Computed values

According to r2SCAN molecular dynamics, one impact of a neutral 50 eV Ar atom on Cl-terminated Si(100)-(2×1) (one Cl per dimer atom) (incident at 75° from the normal, on a line that passes 0.97 Å from Cl 1.9 Å above the top and 0.70 Å from Cl 1.9 Å above the top, slab at 0 K, depths below the host's highest atom, negative above it) (remark: one trajectory, not a mean) has a distance from the projectile to its nearest atom (at 25.9 fs) of 2.70 Å, a distance from the projectile to its nearest atom (at 30.1 fs) of 2.34 Å, a distance from the projectile to its nearest atom (at 51.5 fs) of 2.11 Å, a distance from the projectile to its nearest atom (at 56.9 fs) of 1.86 Å, a distance from the projectile to its nearest atom (at 69.5 fs) of 2.83 Å and a distance from the projectile to its nearest atom (at 96.2 fs) of 3.40 Å.
According to r2SCAN molecular dynamics, one impact of a neutral 25 eV Cl atom on bare (111) face of Cu (perpendicular impact on a slab at 0 K, lateral offsets of 0.71 and 1.90 Å from two uppermost Cu atoms, depth positive below the highest host atom and negative above) (remark: one trajectory, not a mean) has a distance from the projectile to its nearest atom (at 37 fs) of 1.78 Å, a distance from the projectile to its nearest atom (at 48.5 fs) of 2.22 Å, a distance from the projectile to its nearest atom (at 70.6 fs) of 2.79 Å, a distance from the projectile to its nearest atom (at 94.6 fs) of 3.19 Å, a distance from the projectile to its nearest atom (at 107.4 fs) of 3.47 Å and a distance from the projectile to its nearest atom (at 134.7 fs) of 4.18 Å.
At the r2SCAN molecular dynamics level, one impact of a neutral 50 eV Ar atom on amorphous SiO2 with 1.4 free OH groups per nm² (incident at 30° from the normal, on a line that passes 1.84 Å from O 1.0 Å below the top and 1.53 Å from O 2.8 Å below the top, slab at 0 K, depths below the host's highest atom, negative above it) (remark: one trajectory, not a mean; a learned potential made the glass) shows a distance from the projectile to its nearest atom (at 0.8 fs) of 3.32 Å, a distance from the projectile to its nearest atom (at 5 fs) of 2.80 Å, a distance from the projectile to its nearest atom (at 9.2 fs) of 2.36 Å, a distance from the projectile to its nearest atom (at 13.4 fs) of 2.06 Å, a distance from the projectile to its nearest atom (at 17.7 fs) of 2.01 Å and a distance from the projectile to its nearest atom (at 22.1 fs) of 2.24 Å.
At the r2SCAN molecular dynamics level, one impact of a neutral 8 eV He atom on bare (100) face of W (incidence ⊥ surface, top-layer W 0.77 Å off the incident axis, another W 1.23 Å off it at depth 1.5 Å, slab T = 0 K, depth from the top host atom (+ below, − above)) (remark: one trajectory, not a mean) shows a distance from the projectile to its nearest atom (at 0.7 fs) of 3.51 Å, a distance from the projectile to its nearest atom (at 4 fs) of 2.88 Å, a distance from the projectile to its nearest atom (at 7.3 fs) of 2.26 Å, a distance from the projectile to its nearest atom (at 10.8 fs) of 1.66 Å, a distance from the projectile to its nearest atom (at 14.6 fs) of 1.29 Å and a distance from the projectile to its nearest atom (at 16 fs) of 1.38 Å.
According to r2SCAN molecular dynamics, one impact of a neutral 14.3 eV Xe atom on bare Pt(111) (incident at 45° from the normal, on a line that passes 1.08 Å from Pt at the top and 1.87 Å from Pt at the top, slab at 0 K, depths below the host's highest atom, negative above it) (remark: one trajectory, not a mean) has a distance from the projectile to its nearest atom (at 90.7 fs) of 2.02 Å, a distance from the projectile to its nearest atom (at 94.8 fs) of 2.02 Å, a distance from the projectile to its nearest atom (at 133.6 fs) of 2.61 Å, a distance from the projectile to its nearest atom (at 173.5 fs) of 3.00 Å, a distance from the projectile to its nearest atom (at 232.6 fs) of 4.14 Å and a distance from the projectile to its nearest atom (at 272.2 fs) of 4.66 Å.
According to r2SCAN molecular dynamics, one impact of a neutral 42 eV Ar atom on (0001) face of graphite (perpendicular impact on a slab at 0 K, lateral offsets of 0.70 and 0.72 Å from two uppermost C atoms, depth positive below the highest host atom and negative above) (remark: one trajectory, not a mean) has a distance from the projectile to its nearest atom (at 63.3 fs) of 2.35 Å, a distance from the projectile to its nearest atom (at 84.9 fs) of 2.41 Å, a distance from the projectile to its nearest atom (at 97.4 fs) of 2.80 Å, a distance from the projectile to its nearest atom (at 108.5 fs) of 3.02 Å, a distance from the projectile to its nearest atom (at 119.3 fs) of 3.35 Å and a distance from the projectile to its nearest atom (at 130.5 fs) of 3.72 Å.
At the r2SCAN molecular dynamics level, one impact of a neutral 25 eV Ar atom on HfO2(-111) (monoclinic, clean surface) (incident along the normal, aimed at a point 0.1 Å from the highest Hf atom, on a line that passes 1.69 Å from O at the top and 0.10 Å from Hf 0.9 Å below the top, slab at 0 K, depths below the host's highest atom, negative above it) (remark: one trajectory, not a mean) shows a distance from the projectile to its nearest atom (at 1.2 fs) of 3.90 Å, a distance from the projectile to its nearest atom (at 7.1 fs) of 3.33 Å, a distance from the projectile to its nearest atom (at 13 fs) of 2.79 Å, a distance from the projectile to its nearest atom (at 19 fs) of 2.33 Å, a distance from the projectile to its nearest atom (at 25.2 fs) of 1.84 Å and a distance from the projectile to its nearest atom (at 31.1 fs) of 1.57 Å.
At the r2SCAN molecular dynamics level, one impact of a neutral 15 eV Ar atom on rearranged NH2/NH-functionalized a-Si3N4 surface (perpendicular impact on a slab at 0 K, lateral offsets of 1.12 Å from N lying 4.2 Å below the uppermost host atom and 0.41 Å from Si lying 5.2 Å below it, depth negative above that atom) (remark: one trajectory, not a mean; a learned potential made the glass) shows a distance from the projectile to its nearest atom (at 47.8 fs) of 2.01 Å, a distance from the projectile to its nearest atom (at 50.8 fs) of 1.99 Å, a distance from the projectile to its nearest atom (at 95.8 fs) of 2.32 Å, a distance from the projectile to its nearest atom (at 157.3 fs) of 2.11 Å, a distance from the projectile to its nearest atom (at 194.8 fs) of 2.33 Å and a distance from the projectile to its nearest atom (at 245.8 fs) of 3.03 Å.
At the r2SCAN molecular dynamics level, one impact of a neutral 5 eV H atom on one-layer-thick 2D MoS2 (perpendicular impact on a slab at 0 K, lateral offsets of 1.44 and 1.89 Å from two uppermost S atoms, depth positive below the highest host atom and negative above) (remark: one trajectory, not a mean) shows a distance from the projectile to its nearest atom (at 12.7 fs) of 1.54 Å, a distance from the projectile to its nearest atom (at 16.8 fs) of 1.79 Å, a distance from the projectile to its nearest atom (at 21.1 fs) of 1.40 Å, a distance from the projectile to its nearest atom (at 27.1 fs) of 2.15 Å and a distance from the projectile to its nearest atom (at 31.2 fs) of 3.19 Å.
At the r2SCAN molecular dynamics level, one impact of a neutral 25 eV Ar atom on clean Ge(100) (p(2×2), buckled dimers) (incident along the normal, on a line that passes 0.78 Å from Ge 3.0 Å below the top and 1.28 Å from Ge 4.4 Å below the top, slab at 0 K, depths below the host's highest atom, negative above it) (remark: one trajectory, not a mean) shows a distance from the projectile to its nearest atom (at 1.2 fs) of 3.88 Å, a distance from the projectile to its nearest atom (at 7.1 fs) of 3.54 Å, a distance from the projectile to its nearest atom (at 13 fs) of 3.28 Å, a distance from the projectile to its nearest atom (at 19 fs) of 2.80 Å, a distance from the projectile to its nearest atom (at 25 fs) of 2.41 Å and a distance from the projectile to its nearest atom (at 31.5 fs) of 2.14 Å.
According to r2SCAN molecular dynamics, one impact of a neutral 25 eV Cl atom on bare (0001) face of Ru (θi = 0° from the normal, aim point 0.1 Å off the topmost Ru, impact parameter b = 0.10 Å (top Ru) and 1.48 Å (Ru, 2.0 Å deep), T_slab = 0 K, depth = 0 at the topmost host atom, positive downward) (remark: one trajectory, not a mean) has a distance from the projectile to its nearest atom (at 38.6 fs) of 3.29 Å.